Calculated properties

compound; case; theory; remark; initial-state ΔBE(O 1s) vs. the O mean in the defect-free film [eV]; ΔE_B(O 1s, initial state) with respect to the same site in the defect-free cell [eV]
amorphous InGaZnO4; "O atom (bonded to 1 In and 2 Ga; 3.51 Å from the defect) at an O vacancy (charge 0; the missing O was bonded to 2 In and 2 Zn; nearest metals In at 1.4 Å, Zn at 1.8 Å, In at 2.4 Å, Zn at 2.8 Å and In at 3.8 Å)"; r²SCAN; "not checked against measurements; a learned potential made the glass; with the core hole its sign may differ"; 0.13; -0.05